DFT results

formula & space group & system & method & remark & substitution energy E$_{sub}$ [eV] \\
\hline
trigonal Hf$_3$ZrBi$_2$As$_2$ & P3m1 & As-site Si (Si$_\text{As}$) (next to 6 Hf), 1-in-8 replacement & HSE & - & 0.70 \\
CaMgIn & I4/mmm & Cd substituting for Mg, 1 in 10 & SevenNet-0 (machine-learned potential) & - & -0.19 \\
tetragonal cadmium diarsenide & I4$_1$22 & As-site In (In$_\text{As}$), 1-in-16 replacement & HSE & doubtful: it includes the strain energy of another functional's geometry & 1.91 \\
orthorhombic Sc$_5$Si$_2$Te & Fmmm & Te-site P (P$_\text{Te}$), 1-in-4 replacement & r²SCAN & - & -0.25 \\
trigonal Ni$_2$In$_3$ & P$\bar{3}$m1 & Ni-site Nb (Nb$_\text{Ni}$), 1-in-12 replacement & r²SCAN & doubtful & 1.92 \\
C40 CrSi2 & P6222 & Pt substituting for Si, 1 in 18 & PET-OMat-S (machine-learned potential) & - & 0.66 \\
tetragonal Ca$_2$RuRh$_3$Si$_4$ & P$\bar{4}$m2 & Rh-site Co (Co$_\text{Rh}$) (site 2 of 3), 1-in-12 replacement & r²SCAN & - & 1.38 \\
trigonal Bi$_3$Te$_2$S & P$\bar{3}$m1 & Bi-site Nb (Nb$_\text{Bi}$) (next to 3 S), 1-in-18 replacement & GGA-PBEsol & doubtful: it includes the strain energy of another functional's geometry & -0.19 \\
V$_2$GaC MAX phase & - & Ga-site Ag (Ag$_\text{Ga}$), 1-in-8 replacement & GGA-PBEsol & - & 1.24 \\
tetragonal Ba$_2$Pd$_4$ZnAs$_3$ & P$\bar{4}$m2 & Pd-site Cu (Cu$_\text{Pd}$) (site 2 of 3), 1-in-16 replacement & r²SCAN & - & 0.45 \\
tetragonal PtPd$_5$Ag$_4$ & P4/mmm & Pd-site Au (Au$_\text{Pd}$) (site 1 of 3), 1-in-20 replacement & r²SCAN & - & -0.19 \\
tetragonal zirconium silicate & I4$_1$/amd & Si-site Sb (Sb$_\text{Si}$), 1-in-6 replacement & GGA-PBEsol & doubtful & 8.02 \\